Calculated properties

Formula  Symmetry  Case  Method  Remark  Result
Cu2O(100) slab with 5.6 bridge-bonded OH per nm² (native Cu oxide model)  -  reaction [C2H3O2]* + Ru(tmm)(CO)3 → [C2H3O2]Ru(tmm)(CO)2* + CO (Ru(tmm)(CO)3 = tricarbonyl(trimethylenemethane)ruthenium) at a full inhibitor layer of acetic acid (bound by AcOH + OH* → C2H3O2* + H2O; 5.6 per nm²), 1.43 nm² supercell  optB88-vdW//r2SCAN+rVV10  not checked against measurements; the separated products may be too high  reaction energy including product desorption, relative to the separated reactants 0.89 eV
gas-phase reaction RuO3 → RuO2 + O  -  -  a collision-limit estimate on ωB97M-V//PBE0-D3(BJ) with Lindemann falloff  not checked against measurements; unsure, as CCSD(T) disagrees; the products need a change of spin  log10 of the upper limit to the rate constant in s⁻¹ at 300 °C in 100 Pa of N2 -21.3
gaseous Sc(OMe)  -  name: methoxoscandium  CCSD(T)//ωB97X-D3(BJ)  not checked against measurements  VDE of the anion 0.53 eV
electron-impact fragmentation of RuOF3 gas into the cation RuOF2⁺ and the atomic anion F⁻  -  -  CCSD(T)//ωB97X-D3(BJ)  not checked against measurements; some of this molecule's thresholds have a large triples correction; a ground state's spin is unsure  minimum energy thermochemically required for the reaction at 0 K 10.33 eV
cubic Y2O3  Ia-3  Au on Y's site, on the 24d site with 6 O neighbours at a mean 2.28 Å  hybrid DFT (HSE06)  spin-orbit coupling matters here, and is left out; less sure for a partly filled d or f shell; the host's gap may be too narrow  trap level Et − Ev (0/2-) 2.76 eV; trap depth Ec − Et (0/2-) 2.90 eV
an As dangling bond (backed by one Al, one Ga and one In) near the interface of Al2O3 on As-terminated In0.5Ga0.5As(001)  -  1.0 Å into the In0.5Ga0.5As from interface 2, the lower As-terminated (001) face of In0.5Ga0.5As against Al2O3, total charge 0, reaction: As-H → bare As + H in a nearby bond  HISS  one path at one site in one model; the bonds that change differ from those named; an end point may not be fully relaxed; more than one step, with one saddle converged; not checked against measurements  Ea (forward) 1.43 eV
a-SiO2 slab with 4.1 surface OH per nm²  -  reaction O-[C4H12NSi]* + Ru(acac)3 → O-Ru(acac)2* + [C4H12NSi]acac (Ru(acac)3 = tris(acetylacetonato)ruthenium) at a full inhibitor layer of bis(dimethylamino)dimethylsilane (bound by SiMe2(NMe2)2 + H* → SiC4H12N* + C2H7N; 2.1 per nm²), less one molecule per cell,, 10 Pa gas pressure, 1.45 nm² cell  transition-state theory on r2SCAN+rVV10  not checked against measurements; one patch of a glass that a learned potential made; the reference layer relaxed to a lower form; the slab has a lower form; with estimated vibrations  log10 of the site-normalized net reaction rate in s⁻¹ at 150 °C, with competing channels neglected -32.6; log10 of the site-normalized net reaction rate in s⁻¹ at 250 °C, with competing channels neglected -27.3; log10 of the site-normalized net reaction rate in s⁻¹ at 350 °C, with competing channels neglected -23.7
hydrogen interstitial (H_i) in low-density amorphous InGaZnO4, density 4.75 g/cc  -  structure 1, 168 atoms per cell  HSE06 (relaxed in HSE06)  a learned potential made the glass; the activation energy is too high, to judge by measurements  percolation threshold energy for long-range hopping above the most stable site, charge state +1 1.20 eV
the reactant complex of the gas-phase protolysis Cu(iPr-amd) + HCl → CuCl + HiPr-amd  -  singlet; HiPr-amd: N,N'-diisopropylacetamidine, iPr-amd: N,N'-diisopropylacetamidinate  ωB97X-D3(BJ)  -  Cu–N separation for the bond that undergoes scission in the reaction 2.00 Å; MBO of the Cu–N bond that breaks in the reaction 0.90; H–Cl separation for the bond that undergoes scission in the reaction 1.29 Å; MBO of the H–Cl bond that breaks in the reaction 0.94; Cu–Cl separation for the bond created by the reaction 2.24 Å; Mayer bond index of the Cu-Cl bond that the reaction creates 0.46
C(ads) on the (Al,Sc)-terminated (111) face of Al3Sc  -  C areal density 1.1 nm⁻², minimum-energy site  rev-vdW-DF2  -  perpendicular height of carbon measured from the outermost atoms of the clean surface 0.02 Å; minimum C–Al interatomic distance 1.97 Å; net charge on carbon (Bader partitioning) -2.44 e
O vacancy near the interface of La-doped HfO2/SiO2 on Si(001)  -  0.2 Å into the amorphous HfO2 from interface 2, the first interface of SiO2 with HfO2  hybrid DFT (HSE06)  one site in one model; one charge is only metastable; includes a wider rearrangement of the stack; a lower structure may be missing; this method missed its lab check  +2/+1 trap level above the silicon valence band edge 2.37 eV; +2/0 trap level above the silicon valence band edge 1.54 eV
EtOH adsorbed on bare TiN(100)  -  coverage 0.86 per nm², intact  vdW-DF2  the same calculation in r2SCAN+rVV10 missed its lab check  adsorption energy, defined as E(adsorbate/surface) − E(surface) − E(free adsorbate) -0.73 eV
H-covered, 2×1-reconstructed Si0.25Ge0.75(001) surface  -  reaction H* + H* → H2(g) (recombinative desorption) at the two atoms of one dimer (Si-H and Si-H), 2.51 nm² surface cell  HSE06-D3(BJ)//r2SCAN+rVV10 with a ωB97M-V cluster correction  r2SCAN+rVV10 missed its lab check on barriers; one random arrangement of the alloy  E_act 2.84 eV; Ea,rev (from adsorbed products) 0.65 eV
CH4* dissociation to CH3* + H* on CH/Rh(111) with 4.0 CH species/nm²  -  surface cell area 1.01 nm²  rev-vdW-DF2  not checked against measurements  reaction energy relative to isolated adsorbed species, without coadsorbate interactions 0.11 eV
gas-phase silyl group transfer between SiH2I2 and SiH4 producing SiH3SiH2I and HI  -  -  transition-state theory with Eckart tunneling on ωB97M-V//ωB97X-D3(BJ)  not checked against measurements  log₁₀ of the second-order rate constant (cm³ molecule⁻¹ s⁻¹) in the infinite-pressure limit at 100 °C -42.0; log₁₀ of the second-order rate constant (cm³ molecule⁻¹ s⁻¹) in the infinite-pressure limit at 200 °C -35.8; log₁₀ of the second-order rate constant (cm³ molecule⁻¹ s⁻¹) in the infinite-pressure limit at 300 °C -31.7; log₁₀ of the second-order rate constant (cm³ molecule⁻¹ s⁻¹) in the infinite-pressure limit at 400 °C -28.7
wurtzite GaN with substitutional Zn (2.08% of cations) and substitutional O (2.08% of anions)  -  stress-free, Ga47ZnN47O SQS supercell, one configuration  DFT (r2SCAN)  not checked against measurements  static k value perpendicular to the c-axis at fixed strain 9.65; static relative permittivity εr along c at constant strain 10.67
LaNi2Si  #166  -  DFT (PBEsol)  not checked against measurements  areal ballistic conductance for transport normal to the (0001) plane 0.421 ×10¹⁵ S/m²; areal ballistic conductance for transport normal to the (10-10) plane 0.794 ×10¹⁵ S/m²; areal ballistic conductance for transport normal to the (11-20) plane 0.775 ×10¹⁵ S/m²; areal ballistic conductance for transport normal to the (10-11) plane 0.795 ×10¹⁵ S/m²; ⟨G/A⟩ in the ballistic limit, averaged over all plane normals 0.694 ×10¹⁵ S/m²
fluorinated silicate glass (SiOF) containing 7 at.% F (Si36F8O68 cell)  -  reaction Si-F + H2 → Si-H + HF of one molecule with one Si-F bond, at one 1.58 Å bond picked as typical, with the attacked Si bonded to F at 1.58, O at 1.61, O at 1.61 and O at 1.61 Å, and the leaving F to 1 Si, at the transition state  r2SCAN+rVV10  the glass is a bond-switching model  imaginary frequency (rest of the glass fixed) 870 cm-1; d(Si–F) between the attacked and leaving atoms 1.92 Å; interatomic distance from the attacked Si center to the attacking H of the reacting molecule 1.66 Å; H–H separation between the attacking and transferring atoms of the molecule 1.00 Å; distance between the leaving-group fluorine and the transferring hydrogen 1.18 Å
SiGe (F-43m) with Sb on 1.56% of the Si sites (3.7×10²⁰ cm⁻³)  -  ordered alloy, periodic array of neutral dopants, at the undoped r2SCAN lattice, no spin-orbit coupling  DFT (r2SCAN)  the same calculation in HSE06 missed its lab check  Fermi energy measured from the top of the valence band 0.909 eV; electron Drude effective mass 0.336 m₀; unscreened Drude plasma energy 1.23 eV
(40-43)-twin boundary in WC-prototype MoP  -  -  RPBE  not checked against measurements  work of separation, W_sep 2.11 J/m^2
Si28B6P4O75 model of BPSG with three B and two P for every 14 Si  -  reaction P=O + HF → P(F)-OH of one molecule with one P=O bond, one reaction site chosen for a low transition state: 1.45 Å double bond, attacked P 4-fold coordinated by O, doubly bonded O coordinated to 1 P  r2SCAN+rVV10  barely checked against measurements; the glass is a bond-switching model; other bonds change too; probably about 0.2 eV too low, to judge by coupled cluster on molecules; the highest of 2 saddles; a higher saddle may lie on the way  transition-state energy relative to the gas-phase molecule and pristine glass 0.07 eV; ETS − E(lowest state of the molecule beside the bond) 0.78 eV
aqueous reaction CH3COOH + Si(OH)3(OB(OH)2) → B(OH)2(OC(O)(CH3)) + Si(OH)4  -  pure water as a continuum only, non-dissociated solutes at 1 mol/L  PBE0-D3(BJ)/SMD//B3LYP-D4  checked against only a few measurements  reaction free energy at 25 °C 19.5 kJ/mol
AlH(CH3)2 + CH3OH → Al(CH3O)(CH3)2 + H2 TS (protolysis, gas phase)  -  reaction path with spin multiplicity 1  ωB97X-D3(BJ)  -  breaking Al–H bond length 1.80 Å; bond order (Mayer) of the Al–H bond undergoing cleavage 0.51; breaking H–O bond length 1.23 Å; bond order (Mayer) of the H–O bond undergoing cleavage 0.40; distance between the Al and O atoms of the bond being made 1.87 Å; MBO(Al···O) for the bond being formed 0.64
gaseous CrO2Br⁻  -  triplet, anion of: bromodioxochromium  ωB97X-D3(BJ)  -  vibrational zero-point energy 0.181 eV